bare Si(100), with buckled dimers (p(2×2)), one impact of a neutral 50 eV Ar atom, incident along the normal, on a line that passes 1.31 Å from Si 0.7 Å below the top and 0.90 Å from Si 1.4 Å below the top, slab at 0 K, at the moment of the greatest force on the projectile by RPBE on r2SCAN geometries (remark: not checked against measurements; one trajectory, not a mean) → potential energy referenced to the undisturbed surface and a distant projectile 20.37 eV